First-principles data

| Crystal | Symmetry | Case | Functional | Remark | Result |
|---|---|---|---|---|---|
| CuCrO$_4$ | Imma, No. 74 | - | r2SCAN+U | - | largest atomic moment 0.71 μB; magnetisation 0.00 T; lead of parallel spins over the best other order -3 meV per magnetic atom |
| K2Ni2Ti2O7 | P-31m | neutral O vacancy, O-rich | r2SCAN+U | - | formation energy 6.01 eV |
| Cs$_2$GeAs$_2$ | Ibam, No. 72 | - | rev-vdW-DF2 | - | magnetic moment 0.00 μB/atom |
| zircon-type HfSiO$_4$ | - | N atom occupying an O lattice site (N$_{\mathrm{O}}$) | the study of a defect (r2SCAN, against HSE06's band edges) | - | defect's formation energy in mid-gap, under the growth that favours it 1.32 eV |
| MnZn$_{15}$Ge$_{16}$SbAs$_{24}$P$_7$ | P1, No. 1 | - | r2SCAN | - | formation energy -0.22 eV/atom |
| cubic SrVO$_3$ | - | - | HSE06 | - | formation energy -2.88 eV/atom |
| LiBeVO4 | R3 | - | r2SCAN | - | electronic permittivity by r2SCAN 3.35 |
| MnTa$_{15}$O$_{41}$ | C2, No. 5 | - | r2SCAN | - | volume 13.9 Å³/atom |
| BeGeSi$_2$As$_2$ | Cmc2$_1$, No. 36 | - | r2SCAN | - | volume 19.8 Å³/atom |
| In$_2$Ti$_4$O$_9$ | P-1, No. 2 | - | r2SCAN+rVV10 | - | bulk modulus 72 GPa |
| ordered Ga$_{1.5}$Al$_{0.5}$O$_3$ | Ia-3, No. 206 | ion: Cu, by: interstitial, directions: 1 | r2SCAN (on a learned potential's structures, which DFT didn't relax again where its forces were small, with any size correction from that potential's own relaxations) | - | migration barrier for interstitial Cu along the easiest path 1.42 eV |
| Mn$_2$HfAl | Fm-3m, No. 225 | (331) face | r2SCAN | perhaps lowered by a distortion | surface energy 1.77 J/m2 |
| Rb$_3$YIrO$_6$ | R-3c, No. 167 | - | r2SCAN | - | volume 17.9 Å³/atom |
| CrTa2Re2O15 | P-1 | (001) surface | r2SCAN+rVV10 | the crystal distorts in a learned potential | semilocal ionisation energy 8.97 eV; semilocal electron affinity 7.50 eV |
| Ca12Ga8Al3Si12AsN36 | P1 | - | r2SCAN | - | computed band gap 2.16 eV |
| Ba2In2O5 | Ima2 | - | an optimally tuned hybrid (PBE-based, with a spin-orbit correction) | - | computed excess of the least direct gap over the band gap, by the optimally tuned hybrid 0.00 eV |